Calculated properties

[HSE06] P21/c monoclinic ZrO2 doped with Ge on 12.5% of cation sites, dopants filling adjacent cation planes in turn, planes normal to b of the polar phase, Zr28Ge4O64 periodic cell, no epitaxial constraint, relaxed lattice (remark: not checked against measurements): theoretical band gap E_g (counting any defect levels) = 5.4 eV
[r²SCAN+rVV10] layered hexagonal (held flat) GaN with B on 16.7% of the cation sites, clamped to the wurtzite phase's (0001) plane at +2% biaxial strain, one quasi-random Ga40B8N48 cell (remark: the same calculation in HSE06 missed its lab check): theoretical band gap E_g (counting any defect levels) = 1.9 eV